r2SCAN+rVV10 predicts that LiSi2P3 (Cc) has a density ρ of 2.31 g cm⁻³ and an atomization energy per atom of 4.01 eV/atom.
Measurements on ZrBeSi (P63/mmc) find a density of 4.95 g/cm³ (filled NiAs type, X-ray diffraction). DFT-r2SCAN gives ZrBeSi (P63/mmc) a density ρ of 4.90 g cm⁻³ and a Fermi-level density of states of 0.12 per eV per atom.
In the lab, La4O4Se3 (Amm2) shows a density of 6.19 g/cm³ (single crystal, directly measured density). DFT-r2SCAN predicts that orthorhombic La₄O₄Se₃ (Amm2) has a density ρ of 6.10 g cm⁻³, an E_hull (compound itself excluded from the hull) of -37 meV atom⁻¹ and an atomization energy per atom of 6.28 eV/atom.
r2SCAN+rVV10 predicts that monoclinic WTeO₅ (P2₁) has a density ρ of 6.35 g cm⁻³, an E_hull (compound itself excluded from the hull) of 24 meV atom⁻¹ and an atomization energy per atom of 5.38 eV/atom.
Experiment gives PbAl2S4 (tetragonal) a density of 4.17 g/cm³ (directly measured, not X-ray). r2SCAN+rVV10 predicts that tetragonal PbAl₂S₄ (I4̄) has a density ρ of 3.91 g cm⁻³, an E_hull (compound itself excluded from the hull) of 54 meV atom⁻¹ and an atomization energy per atom of 4.35 eV/atom.
r2SCAN+D4 gives orthorhombic GaNS₂Cl₆ (Imm2) a density ρ of 1.95 g cm⁻³ and an E_hull (compound itself excluded from the hull) of 83 meV atom⁻¹.
DFT-r2SCAN gives CsNbWO6 (P212121) a density ρ of 5.93 g cm⁻³, an E_hull (compound itself excluded from the hull) of -32 meV atom⁻¹ and an atomization energy per atom of 6.22 eV/atom.
DFT (LDA) predicts that In3Pb4 (R-3m) has a density ρ of 10.15 g cm⁻³ and a Fermi-level density of states of 0.44 per eV per atom.
DFT-r2SCAN predicts that orthorhombic GaHfF₇ (Cmme) has a density ρ of 5.95 g cm⁻³, an E_hull (compound itself excluded from the hull) of 29 meV atom⁻¹ and an atomization energy per atom of 5.23 eV/atom.
r2SCAN+rVV10 predicts that tetragonal Ti₄Cd₉Ga₃ (P4/mmm) has a density ρ of 7.99 g cm⁻³, an E_hull (compound itself excluded from the hull) of 57 meV atom⁻¹, an atomization energy per atom of 2.72 eV/atom and a Fermi-level density of states of 0.51 per eV per atom.
DFT-r2SCAN gives hexagonal Tc₂Ir₇C (P6̄m2) a density ρ of 19.35 g cm⁻³, an E_hull (compound itself excluded from the hull) of 139 meV atom⁻¹, an atomization energy per atom of 7.02 eV/atom and a Fermi-level density of states of 0.80 per eV per atom.
r2SCAN+rVV10 gives Cs2PbBi2Te5 (R-3m) a density ρ of 6.47 g cm⁻³, an E_hull (compound itself excluded from the hull) of 1 meV atom⁻¹ and an atomization energy per atom of 2.92 eV/atom.
r2SCAN+rVV10 predicts that rhombohedral MgAl₃Te₄I (R3m) has a density ρ of 4.33 g cm⁻³, an E_hull (compound itself excluded from the hull) of 17 meV atom⁻¹ and an atomization energy per atom of 3.37 eV/atom.
DFT-PBEsol predicts that hexagonal Pt₂InAs (P6̄m2) has a density ρ of 12.88 g cm⁻³ and a Fermi-level density of states of 0.39 per eV per atom.
r2SCAN+rVV10 predicts that tetragonal NaTlO (I4/m) has a density ρ of 6.63 g cm⁻³, an E_hull (compound itself excluded from the hull) of 70 meV atom⁻¹ and an atomization energy per atom of 3.14 eV/atom.
In experiments on NaBi (P4/mmm), the density is 6.65 g/cm³ (X-ray). r2SCAN+rVV10 gives NaBi (P4/mmm) a density ρ of 6.95 g cm⁻³, an atomization energy per atom of 2.23 eV/atom and a Fermi-level density of states of 0.324 per eV per atom.
DFT-r2SCAN gives K2Li2HfTe4 (C2/m) a density ρ of 4.78 g cm⁻³, an E_hull (compound itself excluded from the hull) of 2 meV atom⁻¹ and an atomization energy per atom of 3.45 eV/atom.
DFT-r2SCAN predicts that tetragonal LiB₃ (P4/mbm) has a density ρ of 1.78 g cm⁻³, an E_hull (compound itself excluded from the hull) of -80 meV atom⁻¹ and an atomization energy per atom of 5.31 eV/atom.
In experiments on Hf3Al2 (P42/mnm), the density is 9.941 g/cm³ (X-ray). DFT-r2SCAN gives tetragonal Hf₃Al₂ (P4/mbm) a density ρ of 9.98 g cm⁻³, an E_hull (compound itself excluded from the hull) of 47 meV atom⁻¹, an atomization energy per atom of 5.62 eV/atom and a Fermi-level density of states of 0.83 per eV per atom.
r2SCAN+rVV10 gives NbWO5(ClO2) (P-1) a density ρ of 5.09 g cm⁻³, an E_hull (compound itself excluded from the hull) of 113 meV atom⁻¹ and an atomization energy per atom of 5.52 eV/atom.
DFT-r2SCAN predicts that trigonal Zr₃C₂N (P3̄m1) has a density ρ of 6.76 g cm⁻³, an atomization energy per atom of 7.55 eV/atom and a Fermi-level density of states of 0.17 per eV per atom.
In experiments on ICl3 (P-1), the density is 3.11 g/cm³ (298 K). r2SCAN+rVV10 predicts that triclinic ICl₃ (P1̄) has a density ρ of 3.27 g cm⁻³, an E_hull (compound itself excluded from the hull) of -79 meV atom⁻¹ and an atomization energy per atom of 1.70 eV/atom.
DFT-r2SCAN gives trigonal Rb₂PtCd (P3̄m1) a density ρ of 5.18 g cm⁻³, an E_hull (compound itself excluded from the hull) of 66 meV atom⁻¹, an atomization energy per atom of 2.20 eV/atom and a Fermi-level density of states of 0.26 per eV per atom.
r2SCAN+rVV10 gives Zn5Sb2Br4 (C2) a density ρ of 4.75 g cm⁻³ and an atomization energy per atom of 2.34 eV/atom.
r2SCAN+rVV10 gives tetragonal NaZnPS₄ (I4̄) a density ρ of 2.51 g cm⁻³ and an atomization energy per atom of 3.41 eV/atom.
DFT-r2SCAN gives orthorhombic AgC₄N₃ (Ima2) a density ρ of 2.57 g cm⁻³, an E_hull (compound itself excluded from the hull) of 507 meV atom⁻¹ and an atomization energy per atom of 5.46 eV/atom.
r2SCAN+rVV10 gives monoclinic Rb₂Bi₂S₃F₂ (C2/m) a density ρ of 5.39 g cm⁻³, an E_hull (compound itself excluded from the hull) of -2 meV atom⁻¹ and an atomization energy per atom of 3.55 eV/atom.
r2SCAN+rVV10 gives hexagonal ThBeSi (P6₃/mmc) a density ρ of 7.86 g cm⁻³, an E_hull (compound itself excluded from the hull) of -123 meV atom⁻¹, an atomization energy per atom of 5.71 eV/atom and a Fermi-level density of states of 0.18 per eV per atom.
DFT-r2SCAN predicts that TiSnO4 (I-4m2) has a density ρ of 5.06 g cm⁻³ and an atomization energy per atom of 5.73 eV/atom.
DFT-r2SCAN predicts that rhombohedral Li₄Ni₃Zn₃ (R3m) has a density ρ of 5.49 g cm⁻³, an E_hull (compound itself excluded from the hull) of 39 meV atom⁻¹, an atomization energy per atom of 2.59 eV/atom and a Fermi-level density of states of 0.39 per eV per atom.
DFT-r2SCAN predicts that hexagonal Mg₅CuHg₃ (P6₃/mcm) has a density ρ of 7.41 g cm⁻³, an E_hull (compound itself excluded from the hull) of 49 meV atom⁻¹, an atomization energy per atom of 1.70 eV/atom and a Fermi-level density of states of 0.31 per eV per atom.
r2SCAN+rVV10 gives tetragonal CsCl₃ (I4/mcm) a density ρ of 2.97 g cm⁻³, an E_hull (compound itself excluded from the hull) of 23 meV atom⁻¹ and an atomization energy per atom of 2.49 eV/atom.